Q: What does r2SCAN give for interstitial Zn in beta-Si3N4 (P63/m) (neutral) (remark: rough, as an atom is too loosely held to be harmonic)?
A: The Zn–N bond-stretching force constant (3 nearest N neighbours) is 1.0 eV/Å² and the Zn–Si bond-stretching force constant (3 nearest Si neighbours) is 2.2 eV/Å².